Computed values

* rhombohedral cadmium chloride in R$\bar{3}$m, no. 166, freestanding sheet, 1 layer: WC (remark: doubtful: it includes the strain energy of another functional's geometry) E$_f$ -1.13 eV atom⁻¹
* β-GaS in P63/mmc: DFT-HSE06 calculated direct gap E$_g$,dir 2.593 eV; vs lab value: smallest direct gap 3.1 eV (hexagonal layered)